Simulation summary

gas-phase dissociative ionization e⁻ + BCl(NEtMe) → B(NEtMe) + Cl⁺ + 2 e⁻ by PBE0-D3(BJ)//ωB97X-D3(BJ) (remark: not checked against measurements) => thermochemical threshold energy at 0 K 17.00 eV
hydroxylated α-Al<sub>2</sub>O<sub>3</sub>(0001) slab carrying 15.3 bridging OH groups per square nanometer of surface, Al atom (in C2H6Al; bonded to 2 C, and to 2 O of the surface) of the adsorbed product of the step O-SiMe3* + AlMe3 → O-AlMe2* + SiMe4 (earlier: SiMe3(NMe2) binds at O-H and loses NMe2 as HNMe2), θ = 0.73 nm⁻² by r²SCAN+rVV10 (remark: the product may have lower forms) => shortest bond length Al-C 1.99 Å, longest bond length Al-C 2.01 Å, shortest bond length Al-O (to the surface) 1.78 Å, longest bond length Al-O (to the surface) 1.89 Å, height above the adsorbate-free surface's top heavy atom 1.4 Å
gaseous CuCl(NH3), name: amminechlorocopper by r²SCAN-D4//ωB97X-D3(BJ) (remark: not checked against measurements) => vertical electron affinity 0.36 eV, adiabatic electron affinity 0.40 eV, anion vertical detachment energy 0.40 eV
clean monoclinic WO<sub>3</sub>(001), ordered monolayer of the sulfonic acid C8H18O3S (R-SO3H → RSO3* + H*, R = octyl, H* on a surface anion), areal density 3.69 nm⁻², 2-molecule supercell by rev-vdW-DF2 => number of gauche bonds in the tails 0 per cell, mean number of bonds to the surface 1 per molecule, mean bond length from the molecule's O to the surface's W 2.08 Å
Ta<sub>6</sub>Ga<sub>5</sub> [P6<sub>3</sub>/mmc], at the r2SCAN equilibrium geometry by r²SCAN + Boltzmann transport with a constant mean free path (remark: this method missed its lab check) => ordinary weak-field Hall coefficient at 295 K (negative if electron-like) (field along a) 6.83 ×10⁻¹⁰ m³/C, ordinary weak-field Hall coefficient at 295 K (negative if electron-like) (field along c) 7.87 ×10⁻¹⁰ m³/C, ordinary weak-field Hall coefficient at 295 K (negative if electron-like) (averaged over directions) 7.18 ×10⁻¹⁰ m³/C
reaction Ir(acac)3* → Ir(acac)2* + acac* on Si-terminated IrSi(011) (axes b < a < c), acac: acetylacetonate by harmonic transition-state theory on RPBE//rev-vdW-DF2 (remark: DFT didn't follow the whole path; the reactant is unbound in this method, so this means little) => log10 of the forward rate constant in s⁻¹ (200 °C) -2.3, log10 of the forward rate constant in s⁻¹ (300 °C) 0.3, log10 of the forward rate constant in s⁻¹ (400 °C) 2.2
hydroxylated m-ZrO<sub>2</sub>(-111) surface (4.5 bridging OH/nm²), reaction O-H* + HfCl4 → O-HfCl3* + HCl, supercell area of 1.33 nm² by ωB97M-V//r²SCAN+rVV10 (remark: r2SCAN+rVV10 missed its lab check on barriers; a higher saddle may lie on the way; an unconfirmed saddle; includes a rearrangement of the surface; the saddle covers only part of the step; the saddle may be that of another motion) => activation barrier (from the adsorbed state) 1.29 eV
bare Ru(0001), reaction HfCp(NMe2)3 → Hf(C5H5)(NMe2)2* + NMe2* (HfCp(NMe2)3 = (cyclopentadienyl)tris(dimethylamido)hafnium) at a full inhibitor layer of butanoic acid (bound by nPrCOOH → C4H7O2* + ½ H2; 6.3 per nm²), less one molecule per cell,, 1.57 nm² cell, gas at 10 Pa by transition-state theory on r²SCAN+rVV10 (remark: not checked against measurements; from a constrained structure, not a true saddle; the final products' energy is unknown; with estimated vibrations) => log10 of the net rate per site in s⁻¹, ignoring competing reactions (150 °C) -67.9, log10 of the net rate per site in s⁻¹, ignoring competing reactions (250 °C) -56.2, log10 of the net rate per site in s⁻¹, ignoring competing reactions (350 °C) -48.3